The N–N complex (N(i)–N(i)) in wurtzite aluminum nitride (charge +1, spin 1/2, about C1 symmetry, nucleus: N with 1 N at 1.39 Å and 3 Al at 1.88 to 1.97 Å, 2.38 Å from the atom with the most spin) was studied in DD-PBE0 on HSE06 geometries, where its isotropic part of the nitrogen-14 hyperfine tensor equals 3.79 MHz, its ¹⁴N anisotropic hyperfine constant b (A∥ = a + 2b) equals 3.45 MHz, its ¹⁴N nuclear quadrupole coupling constant equals 5.24 MHz and its site spin magnetisation (Voronoi-cell integration) equals 0.055 electrons.